DFT results

1. amorphous InGaZnO4, O atom (bonded to 1 In and 3 Zn at 1.92 to 2.22 Å), defect-free, quenched sample 8: r2SCAN with semicore states (remark: such values missed their lab check; a learned potential made the glass; the sign means little, as η is near 1) nuclear quadrupole coupling constant C_Q of ¹⁷O -2.50 MHz